DFT results

yttrium silver gold silicide (YAgAuSi2) (I-4m2, No. 119) was studied in r²SCAN, where its 450 nm reflectance equals 46 %, its 550 nm reflectance equals 46 %, its 633 nm reflectance equals 46 % and its 650 nm reflectance equals 47 %.